{"formula": "NpO2F2", "case": "isolated sheet, two layers, parallel, O over O", "xc": "rev-vdW-DF2", "maximum site-projected spin moment [μB]": 1.089, "adhesion energy between the two layers [J/m2]": 0.043}